Computed values

HSE06 (relaxed in HSE06) gives an interstitial N2 molecule in 2:2:1 amorphous In-Ga-Zn oxide (ratio In:Ga:Zn) (void-adjacent site where it sits as molecular N2 in charge state 0, neither N bonded to a metal, EF at the CBM, relative to N2 gas) (remark: a learned potential made the glass; not checked against measurements; without dispersion; one site in one model) a formation energy of the defect in the 0 charge state of 1.53 eV.

RPBE//r2SCAN+rVV10 predicts that the reaction N-H* + Hf(NMe2)4 → N-Hf(NMe2)3* + HNMe2 (first ligand exchange) on aminated monoclinic HfO2(001), with 3.8 bridging NH2 and 3.8 bridging OH per nm² (1.06 nm² cell) (remark: not checked against measurements) has a ΔE_ads before reaction (negative if bound) of 2.11 eV, an energy of reaction between isolated reactants and isolated products of 0.63 eV, an energy of the separated products relative to the separated reactants, at the best site found of 1.12 eV, an energy of reaction from isolated reactants to adsorbed products, before any product desorbs of 1.89 eV and a desorption energy of the volatile product of -1.27 eV.

r²SCAN predicts that a Zn atom (bonded to 4 O; to 5 O without the defect; 3.06 Å from the defect) at an O vacancy (charge +2; the missing O was bonded to 2 In and 1 Ga; nearest metals Ga at 2.4 Å, In at 2.5 Å, In at 2.5 Å, Ga at 3.0 Å and Zn at 3.1 Å) in amorphous InGaZnO4 (remark: not checked against measurements; a learned potential made the glass; without the cell's charged background, about 0.2 eV higher per unit of positive charge; with the core hole its sign may differ) has an initial-state Zn 1s core-level shift (CLS) from the mean Zn binding energy in the defect-free film of -0.11 eV and an initial-state ΔBE(Zn 1s) vs. the same atom without the defect of 0.09 eV.

RPBE//rev-vdW-DF2 predicts that the elementary step CH3CC* + O* → CH2CC* + OH* on W(110) has a ΔE‡ from the separately adsorbed reactants of 1.86 eV.

r2SCAN+rVV10 gives ZrO2 (Pca2₁) doped with Ce at 12.5% of the cation sublattice ((111) layer biaxially strained by -2%, one Zr28Ce4O64 quasirandom cell, no configurational averaging) a density of 6.286 g/cm³ and an effective polar phonon frequency of 292 cm^-1.

PBEsol gives perovskite-type BaTiO3 with 2 Al on the Ti sublattice and 1 vacancy on the O sublattice per 8 formula units (lowest-energy config. found, stress = 0, SG P4mm, pseudocubic a ≤ b ≤ c) (remark: not checked against measurements; includes local shifts around the defects) a mean polar off-centring of titanium along the a axis of 0.000 Å, a mean polar off-centring of titanium along the b axis of 0.000 Å and an average c-axis polar displacement of titanium atoms of 0.144 Å.

HSE06 ΔSCF on r2SCAN geometries gives the Si_Hf–C_O complex in monoclinic HZO (HfZrO4) (Pc) (polar orthorhombic phase, Hf and Zr in alternate (001) planes, charge -2, on the O site with 2 Hf at 2.13 to 2.25 Å and 2 Zr at 2.13 to 2.26 Å, atom: Zr with 6 O at 2.11 to 2.40 Å and 1 C at 2.17 Å, 2.2 Å from the defect) (remark: such values missed their lab check, which had only other elements) a Zr 3d core-level shift relative to the perfect crystal of -1.42 eV.

transition-state theory on HSE06-D3(BJ)//r2SCAN+rVV10 with a CCSD(T) cluster correction gives the etch step (*O)2SiF2 + NH3(g) → (*O)SiF2(NH2) + *OH (NH3 breaking the Si-O back bond) on α-quartz SiO2(0001) surface with 9.7 geminal OH groups per nm² (periodic slab with a lateral area of 1.44 nm²) (remark: r2SCAN+rVV10 missed its lab check on barriers; a higher saddle may lie on the way) a log10 reaction rate (s⁻¹ per free site, from gas, 1 Torr, 250 °C) of -10.1, a log10 reaction rate (s⁻¹ per free site, from gas, 1 Torr, 600 °C) of -5.5, a decadic logarithm of the barrier-crossing rate constant in s⁻¹ from the adsorbed state at 25 °C of -20.4, a decadic logarithm of the barrier-crossing rate constant in s⁻¹ from the adsorbed state at 250 °C of -7.0 and a decadic logarithm of the barrier-crossing rate constant in s⁻¹ from the adsorbed state at 600 °C of 0.1.

CCSD(T)//ωB97X-D3(BJ) gives the gas-phase dissociative ionization e⁻ + GeH(OMe) → Ge(OMe)⁺ + H + 2 e⁻ (remark: not checked against measurements) a minimum energy thermochemically required for the reaction at 0 K of 9.39 eV.

r2SCAN ΔSCF gives a Ga atom (with a share of the trapped electrons; neighbours O at 1.82, 1.85 and 2.00 Å; nearest metal Ga at 2.53 Å; 1.67 Å from the defect) at an O vacancy (charge 0; the missing O was bonded to 1 In, 2 Ga and 1 Zn; nearest metals Ga at 1.6 Å, Ga at 1.7 Å, Zn at 1.8 Å, In at 2.8 Å and Ga at 3.2 Å) in non-crystalline In–Ga–Zn oxide with [In]:[Ga]:[Zn] = 1:3:6 (remark: not checked against measurements; a learned potential made the glass) a Ga 2p core-level shift (CLS) from the mean Ga binding energy in the pristine film of -0.12 eV.

r2SCAN+rVV10//rev-vdW-DF2 predicts that breakdown of CHCCCHCHC already adsorbed on iridium (211) into CCHCHC* and CHC* (remark: the same calculation in rev-vdW-DF2 missed its lab check) has a forward barrier Ea,fwd, referenced to the adsorbed reactant of 1.09 eV.

HSE06 on r2SCAN+rVV10 geometries gives a free-standing (011) film of 5 cation layers cut from non-polar orthorhombic (Pbcn) ZrO2 (indexed on a 5.0 × 5.6 × 5.2 Å cell, bare) (remark: not checked against measurements; the Pbcn crystal isn't quite a minimum; it may have no barrier to the lower form; only metastable) a specific surface energy (mean of both faces) of 1.6 J/m^2, an E − E(bulk monoclinic P21/c) of 873.4 meV per cation and a size of the vacuum-level shift from one face to the other of 0.00 eV.

ωB97M-V//ωB97X-D3(BJ) predicts that the gas-phase reaction Si(CH3)3(OCH3) + cyclo[OSiH2OSiH2] → Si(CH3)3(OSiH2OSiH2OCH3) (second reactant: a molecular model of a siloxane ring of two Si; surface modeled: silica) (remark: not checked against measurements) has a ΔH of reaction at 298 K of -154.0 kJ/mol, a reaction Gibbs free energy (T = 100 °C, p = 1 bar) of -98.6 kJ/mol, a reaction Gibbs free energy (T = 200 °C, p = 1 bar) of -82.3 kJ/mol, a reaction Gibbs free energy (T = 300 °C, p = 1 bar) of -65.9 kJ/mol and a reaction Gibbs free energy (T = 400 °C, p = 1 bar) of -49.6 kJ/mol.

HSE06-D3(BJ)//r2SCAN+rVV10 gives HfCl4 adsorbed on a-Si2N2O (NH2: 1.7 nm⁻², OH: 3.4 nm⁻², NH: 3.4 nm⁻²) (lateral cell area: 1.18 nm²) (remark: not checked against measurements; includes a surface proton's move; one patch of a glass that a learned potential made; the slab has a lower form) an energy change on adsorption of the intact molecule (negative if bound) of -2.07 eV.

harmonic transition-state theory on RPBE//rev-vdW-DF2 gives the CoCl2 + H → CoCl + HCl reaction with all species adsorbed on Co/Si-terminated CoSi(100) a log10 of the forward rate constant in site⁻¹ s⁻¹ at 200 °C and unit coverages of -1.4, a log10 of the forward rate constant in site⁻¹ s⁻¹ at 300 °C and unit coverages of 1.3, a log10 of the forward rate constant in site⁻¹ s⁻¹ at 400 °C and unit coverages of 3.2 and a log10 of the reverse rate coefficient in s⁻¹ per surface site at 300 °C, for unit coverages of the reacting species of 10.3.

PBEsol predicts that anatase TiO2 with 2 Nd for Ti and 1 O vacancy in 8 formula units (lowest arrangement found, stress-free, space group P1, the ideal anatase cell's axes a ≤ b, single domain at 0 K and fixed strain) (remark: the same calculation in r2SCAN+rVV10 missed its lab check; the anatase cell is probably only metastable; the anatase cell is partly reconstructed) has a dielectric constant along a between fields of ±1 MV/cm of 25.0, an induced polarization along the a axis at 1 MV/cm for the stiffer field polarity of 2.09 μC cm⁻², an energy-storage density W at E = 1 MV/cm (E ∥ a, stiffer sense) of 1.04 J/cm³, a field-induced polarization along a at 1 MV/cm (softer sense) of 2.16 μC cm⁻² and a dielectric energy density under 1 MV/cm applied in the more polarizable sense along a of 1.08 J/cm³.